Simulation summary

m-zirconia, W at the Zr position, charge +1, spin 1/2, about C1 symmetry, nucleus: Zr with 7 O at 2.04 to 2.27 Å, 3.33 Å from the atom with the most spin by hybrid DFT (HSE06) (remark: hardly checked against measurements for such a metal; the isotropic part is numerically unsure by about 3 MHz; the isotropic part lacks core polarization) → isotropic component of the ⁹¹Zr hyperfine tensor -5.38 MHz